Computed values

When KSiHS (space group P21/m) is calculated with r2SCAN+rVV10, the density is 1.98 g/cm³ and the cohesive energy is 3.54 eV/atom.

When Cs2Li7Pt14 (space group P-6) is calculated with r2SCAN meta-GGA, the density is 11.04 g/cm³, the cohesive energy is 4.50 eV/atom and the states at Fermi level is 0.262 per eV per atom.

When SmSI-type HfNCl is calculated with r2SCAN+D4, the density is 7.35 g/cm³ and the energy above competing phases is -158 meV/atom.

When Ba2La2Bi3 (space group I213) is calculated with GGA-PBE, the density is 7.28 g/cm³, the cohesive energy is 3.77 eV/atom and the states at Fermi level is 0.70 per eV per atom.

When BaGa2O4 (space group P6322) is calculated with r2SCAN meta-GGA, the density is 5.08 g/cm³, the energy above competing phases is 29 meV/atom and the cohesive energy is 5.15 eV/atom.

We ran r2SCAN meta-GGA on MnNiCu (space group Imm2) and found that its density is 8.27 g/cm³, its energy above competing phases is 91 meV/atom, its cohesive energy is 4.03 eV/atom and its states at Fermi level is 0.39 per eV per atom.

We ran r2SCAN+rVV10 on CsZrTe2 (space group R-3m) and found that its density is 5.81 g/cm³, its energy above competing phases is 53 meV/atom, its cohesive energy is 4.11 eV/atom and its states at Fermi level is 0.55 per eV per atom.

When Zr2CoNi5 (space group Amm2) is calculated with r2SCAN meta-GGA, the density is 8.60 g/cm³, the energy above competing phases is 37 meV/atom, the cohesive energy is 5.29 eV/atom and the states at Fermi level is 0.32 per eV per atom.

We ran vdW-DF-cx on NbTe2I2 (space group C2/m) and found that its density is 6.30 g/cm³ and its energy above competing phases is 29 meV/atom.

We ran r2SCAN+rVV10 on cubic HgF2 and found that its density is 9.40 g/cm³ and its cohesive energy is 2.46 eV/atom. Experimentally, HgF2 (Fm-3m) has a cohesive energy of 2.25 eV per atom (heats of formation).

We ran r2SCAN meta-GGA on Cs4Mo3O10(OH)2 (space group P1) and found that its density is 3.98 g/cm³, its energy above competing phases is 20 meV/atom and its cohesive energy is 4.85 eV/atom.

When RaBaPtTe (space group F-43m) is calculated with r2SCAN meta-GGA, the density is 8.23 g/cm³, the energy above competing phases is 226 meV/atom and the cohesive energy is 4.09 eV/atom.

We ran r2SCAN+rVV10 on LaIr (space group Cmcm) and found that its density is 11.65 g/cm³, its cohesive energy is 6.61 eV/atom and its states at Fermi level is 0.20 per eV per atom.

When LaNiAl (space group C2/m) is calculated with r2SCAN meta-GGA, the density is 5.95 g/cm³, the energy above competing phases is -25 meV/atom, the cohesive energy is 4.59 eV/atom and the states at Fermi level is 0.43 per eV per atom.

When B2 RhGa (space group Pm-3m) is calculated with r2SCAN meta-GGA, the density is 10.59 g/cm³, the energy above competing phases is -59 meV/atom, the cohesive energy is 4.87 eV/atom and the states at Fermi level is 0.30 per eV per atom.

When LaAlI (space group P-3m1) is calculated with vdW-DF-cx, the density is 4.94 g/cm³, the energy above competing phases is 11 meV/atom and the states at Fermi level is 0.57 per eV per atom.

We ran GGA-PBE on LaAl2Ge2 (space group I4/mmm) and found that its density is 5.39 g/cm³, its cohesive energy is 4.12 eV/atom and its states at Fermi level is 0.46 per eV per atom.

We ran r2SCAN meta-GGA on Fe4RuSi5 (space group P4/mmm) and found that its density is 7.25 g/cm³, its cohesive energy is 5.14 eV/atom and its states at Fermi level is 0.16 per eV per atom.

When NaPd (space group Pm-3m) is calculated with GGA-PBE, the density is 5.76 g/cm³, the cohesive energy is 2.34 eV/atom and the states at Fermi level is 0.25 per eV per atom.

We ran r2SCAN meta-GGA on Hg2SCl2 (space group I-42d) and found that its density is 6.86 g/cm³, its energy above competing phases is 68 meV/atom and its cohesive energy is 1.85 eV/atom.

When chalcopyrite CuBS2 is calculated with r2SCAN+rVV10, the density is 4.13 g/cm³ and the energy above competing phases is -30 meV/atom.

When La2Ru2Al (space group Cmce) is calculated with r2SCAN meta-GGA, the density is 7.60 g/cm³, the energy above competing phases is 30 meV/atom, the cohesive energy is 5.26 eV/atom and the states at Fermi level is 0.58 per eV per atom.

We ran r2SCAN meta-GGA on K3VO4 (space group Pnma) and found that its density is 2.88 g/cm³ and its cohesive energy is 4.68 eV/atom.

We ran GGA-PBE on Nd2NiAs2 (space group P-4m2) and found that its density is 7.12 g/cm³, its energy above competing phases is 88 meV/atom and its states at Fermi level is 0.19 per eV per atom.

When Hf2CS MAX phase is calculated with r2SCAN meta-GGA, the density is 11.21 g/cm³, the cohesive energy is 7.31 eV/atom and the states at Fermi level is 0.144 per eV per atom.

We ran r2SCAN meta-GGA on Nd3CuAl5 (space group Pmma) and found that its density is 5.16 g/cm³, its energy above competing phases is 31 meV/atom and its states at Fermi level is 0.47 per eV per atom.

We ran r2SCAN+rVV10 on CsBaSrPt (space group P3m1) and found that its density is 4.33 g/cm³, its cohesive energy is 3.20 eV/atom and its states at Fermi level is 0.582 per eV per atom.

We ran r2SCAN meta-GGA on Ti3B6H (space group P31m) and found that its density is 4.42 g/cm³, its cohesive energy is 6.17 eV/atom and its states at Fermi level is 0.225 per eV per atom.

We ran r2SCAN meta-GGA on HoTcSi (space group Pnma) and found that its density is 8.95 g/cm³, its energy above competing phases is 69 meV/atom and its states at Fermi level is 0.91 per eV per atom.

When Ba6Nb2O11 (space group Cm) is calculated with r2SCAN meta-GGA, the density is 5.77 g/cm³, the energy above competing phases is 46 meV/atom and the cohesive energy is 6.00 eV/atom. When Ba6Nb2O11 (phase not stated) is measured, the density is 5.98 g/cm³.

We ran r2SCAN meta-GGA on BaZnSi (space group P63/mmc) and found that its density is 4.75 g/cm³, its energy above competing phases is -30 meV/atom, its cohesive energy is 3.19 eV/atom and its states at Fermi level is 0.21 per eV per atom.

We ran r2SCAN meta-GGA on KNaTiO3 (space group C2/c) and found that its density is 3.07 g/cm³, its energy above competing phases is -18 meV/atom and its cohesive energy is 5.20 eV/atom.